HSE06 on r2SCAN+rVV10 geometries run on bilayer of GaSe-type GaInS2 (S-In-Ga-S from the bottom) on ZrS2 in AbC AbbA stacking, sites lettered from the bottom, anions in capitals, strained to a common lattice (remark: not checked against measurements) finished: VBM relative to the vacuum level above (at 0.24 of the way from Γ to K) = -6.552 eV, contribution of layer 1 from the bottom to the valence band maximum = 26 %, contribution of layer 2 from the bottom to the valence band maximum = 74 %, CBM at M vs. vacuum (top surface) = -4.649 eV, share of the CBM partial charge density in layer 1 from the bottom = 99 %, share of the CBM partial charge density in layer 2 from the bottom = 1 %
HSE06 on r2SCAN geometries run on Au interstitial in hydrogenated amorphous silicon carbonitride (a-SiCN:H, 39 at.% H), charge 0, mean over cells (remark: not checked against measurements; the glass is a bond-switching model; a lower path may be missing; charge or spin leaves the guest in some cells) finished: energy barrier to migrate 10 Å from the most stable site = 1.35 eV
r2SCAN+rVV10 run on Co6 cluster adsorbed on the bare (100) surface of distorted cubic TaN, lowest form found, unreacted with the surface (remark: this method missed its lab check; the intact adatom is only metastable; the slab's magnetism may be an artefact; a soft, vacancy-free slab, unlike the real crystal) finished: −E_form per atom of the adsorbed cluster, relative to isolated adatoms (positive = stable) = 0.85 eV, E_(N−1) + E_1 − E_N (adsorbed clusters and isolated adatom) = 1.09 eV
HSE06 ΔSCF on r2SCAN+rVV10 geometries run on clean (101) face of TiO2 in the anatase structure, Ti atom (bonded to 4 Cl, and to 2 O of the surface) of intact adsorbed TiCl4, coverage 0.86 per nm² (remark: its lab check passed, but had no case like this; its calibration, in a metal, may not carry over; less sure for a transition metal in a compound) finished: Ti 2p3/2 core-level binding energy (CLBE, from the surface's pre-adsorption vacuum level, aligned to one measured peak) = 463.54 eV